DFT results

Within MS-PBEl, Mn2PbF6 (space group P-31m) (using the PbCo2F6 cell parameters) is found to have a maximum spin magnetic moment on a single atom of 4.595 Bohr magnetons. Within PBEsol+SOC, EuSe2 (space group I4/mmm) is found to have a maximum spin magnetic moment on a single atom of 6.290 Bohr magnetons, a magnitude of the largest atomic orbital magnetic moment of 0.637 Bohr magnetons and a relative energy E_rel (reference: P4/nmm structure) of 14.94 meV atom⁻¹. Within r²SCAN, RuFeO4 (space group I41md) (using the FeSbO4 cell parameters) (remark: doubtful) is found to have a maximum spin magnetic moment on a single atom of 3.900 Bohr magnetons. TcMnF6 (space group Fm-3m) (AFM, alternating (111) planes) was studied in HSE, where its maximum spin magnetic moment on a single atom equals 4.617 Bohr magnetons. Within HSE, CuCa2F8 (space group C2/m) ((010) biaxial strain, ε = +2%) is found to have a maximum spin magnetic moment on a single atom of 0.579 Bohr magnetons. ReZnPb2O6 (space group I4/m) was studied in HSE, where its maximum spin magnetic moment on a single atom equals 0.918 Bohr magnetons. Ga2CoSSe3 (space group P1) was studied in PBE0 (remark: not the ground state), where its maximum spin magnetic moment on a single atom equals 2.572 Bohr magnetons. FeRuSrO6 (space group P-31c) ((0001) biaxial strain, ε = -3%) was studied in mBEEF, where its maximum spin magnetic moment on a single atom equals 2.399 Bohr magnetons. Within PBEsol+SOC, C18H19Cl2FeN6O3S2 (space group Cc) is found to have a maximum spin magnetic moment on a single atom of 0.875 Bohr magnetons and a magnitude of the largest atomic orbital magnetic moment of 0.114 Bohr magnetons. AlCoF6 (space group R-3) was studied in HSE, where its maximum spin magnetic moment on a single atom equals 3.356 Bohr magnetons. Within GGA-PBEsol, PuF3 (space group P63/mmc) (+1.6% strain applied along the [11-20] axis) is found to have a maximum spin magnetic moment on a single atom of 4.408 Bohr magnetons, an elastic strain energy of 1.229 meV atom⁻¹ and a uniaxial stress σ (positive in tension) of 1.905 GPa. Within HSEsol, V2Sn3Te10 (space group C2/m) is found to have a maximum spin magnetic moment on a single atom of 1.945 Bohr magnetons.